First-principles data

The etch step (*Si)SiF3 + HF(g) + NH3(g) → *SiH + NH3(g) + SiF4(g) (HF breaking the last Si-Si back bond, with NH3 as the proton's relay; once the site has reacted with 2 HF) on H-Si(110) surface with each top Si atom singly terminated (computational cell spanning 1.25 nm² in the surface plane) was studied in r²SCAN+rVV10 (remark: its k-points omit Γ, so the gap may be too wide; may include the relief of strain in an etched pit), where its highest occupied energy level of the slab relative to vacuum after the reaction step and removal of any gaseous product equals -5.35 eV and its E_LUMO of the reacted slab (E_vac = 0, any gas product removed) equals -3.23 eV.
Within r²SCAN+rVV10, the etch step (*Ge)(*Si)(*SiCl)GeCl + Cl2(g) → (*Si)(*SiCl)GeCl2 + *GeCl (Cl2 breaking the Ge-Ge back bond) on Cl-terminated Si₀.₅Ge₀.₅(100)-(2×1) with one Cl per dimer atom (at the Ge that starts bonded to Cl at 2.16, Si at 2.40, Si at 2.47 and Ge at 2.44 Å, whose 2.44 Å bond breaks, 1.22 nm² cell) (remark: its k-points omit Γ, so the gap may be too wide; one random arrangement of the alloy) is found to have a HOMO level of the slab before the etch step (E_vac = 0) of -6.30 eV and a lowest unoccupied level of the slab relative to the vacuum level before reaction of -4.82 eV.
Within r²SCAN+rVV10, an inhibitor layer of 1,2,4-triazole (bound by triazole + NH2* → C2H2N3* + NH3) on amorphous Si3N4 with 4.3 NH2 and 4.3 NH per nm² (1.16 nm² cell, 0.9 molecules per nm²) (remark: one patch of a glass that a learned potential made; the slab has a lower form; this layer may not form) is found to have a highest occupied state of the slab referenced to the vacuum level of -5.08 eV and a conduction band minimum of the slab relative to vacuum of -1.13 eV.
low (α) cristobalite SiO₂(101) with 4.9 nm⁻² single silanols, after Cl substitution of 0.6 nm⁻² OH (simulation cell with a 1.63 nm² cross-section parallel to the surface) was studied in HSE06//r²SCAN+rVV10, where its E_VBM − E_vac of the slab equals -9.16 eV and its conduction band minimum of the slab relative to vacuum equals -1.42 eV.
Within r²SCAN+rVV10, initially clean m-HfO₂(1̄11) after O → 2 Br exchange at 3.1 O sites per nm² (simulation cell with a 1.31 nm² cross-section parallel to the surface) is found to have an E_VBM − E_vac of the slab of -6.96 eV and a conduction band minimum of the slab relative to vacuum of -3.71 eV.
germanium (100) surface, initially bare with p(2×2) buckled dimers, after adsorption of 0.8 × 10¹⁴ HCl molecules/cm² (simulation cell with a 1.28 nm² cross-section parallel to the surface) was studied in HSE06//r²SCAN+rVV10 (remark: r2SCAN+rVV10 missed its lab check on level shifts), where its E_VBM − E_vac of the slab equals -5.41 eV and its conduction band minimum of the slab relative to vacuum equals -4.56 eV.
anatase TiO₂(001) bearing 4.7 terminal OH groups per nm², after uptake of 1.6 HCl per nm² (simulation cell with a 1.28 nm² cross-section parallel to the surface) was studied in r²SCAN+rVV10, where its E_VBM − E_vac of the slab equals -7.30 eV and its conduction band minimum of the slab relative to vacuum equals -5.00 eV.
a single layer of MoS₂ in which 2.9 S per nm² have been exchanged for Cl (simulation cell with a 1.40 nm² cross-section parallel to the surface) was studied in HSE06//r²SCAN+rVV10, where its E_VBM − E_vac of the slab equals -5.02 eV and its conduction band minimum of the slab relative to vacuum equals -4.14 eV.
pristine wurtzite ZnO(101̄0) (simulation cell with a 1.34 nm² cross-section parallel to the surface) was studied in r²SCAN+rVV10, where its E_VBM − E_vac of the slab equals -5.91 eV and its conduction band minimum of the slab relative to vacuum equals -4.65 eV.
Within HSE06-D3(BJ)//r²SCAN+rVV10, the (101̄4) facet of CoCl₂ (simulation cell with a 1.49 nm² cross-section parallel to the surface) is found to have an E_VBM − E_vac of the slab of -7.62 eV and a conduction band minimum of the slab relative to vacuum of -3.72 eV.
the (110) facet of NiF₂ (simulation cell with a 1.20 nm² cross-section parallel to the surface) was studied in HSE06-D3(BJ)//r²SCAN+rVV10, where its E_VBM − E_vac of the slab equals -8.61 eV and its conduction band minimum of the slab relative to vacuum equals -4.30 eV.
The etch step Br2(g) → Br (on 1 Al and 1 N) + Br (on 1 Al) (Br2 breaking its Br-Br bond) on pristine AlN(101̄0) (computational cell spanning 0.93 nm² in the surface plane) was studied in r²SCAN+rVV10, where its HOMO level of the slab before the etch step (E_vac = 0) equals -5.85 eV, its lowest unoccupied level of the slab relative to the vacuum level before reaction equals -2.73 eV and its dipole change Δμ per cell along the outward surface normal (TS minus starting surface) equals -0.41 e Å.
The reaction O-H* + HfCl4 → O-HfCl3* + HCl (first ligand exchange) on hydroxylated α-Al2O3(0001), with 5.1 terminal OH and 5.1 bridging OH per nm² (calculated in a cell of 1.37 square nanometers) was studied in r²SCAN+rVV10, where its highest occupied level of the slab relative to the vacuum level after the reaction and removal of any gaseous product equals -7.41 eV, its E_LUMO − E_vac of the slab after reaction, with any gaseous byproduct removed equals -2.64 eV and its change in slab dipole per cell along the outward normal from before to after the step, once any volatile product has left equals -0.20 e Å.